Within HSE06 ΔSCF on HSE06+D3(BJ) geometries, an O atom (bonded to 2 Hf at 1.93 to 1.99 Å with an angle of 109°; 0.0 Å from the defect's centre; 1.5 Å into the amorphous HfO2 from the interface) at an O dangling bond (backed by two Hf) (charge -1; 1.5 Å into the amorphous HfO2 from the interface) in a stack of non-crystalline HfO2 on top of a single WSe2 monolayer (remark: atoms' shifts narrowly missed their lab check; one small model of the interface) is found to have an O 1s chemical shift relative to the same atom in the absence of the defect of -2.63 eV.